First-principles data

DD-PBE0 on HSE06 geometries gives Si on Ga's site next to a vacancy of Ga in wurtzite GaN in P63mc (charge 0, spin 1, about C1 symmetry, nucleus: Ga with 4 N at 1.93 to 1.95 Å, 3.89 Å from the atom with the most spin, mean of 2 alike) (remark: the ground state is unsure; the isotropic part lacks core polarization) an isotropic hyperfine parameter a(⁶⁹Ga) of -48.2 MHz and a dipolar hyperfine coupling T(⁶⁹Ga) (A∥ = A$_{iso}$ + 2T) of 0.39 MHz.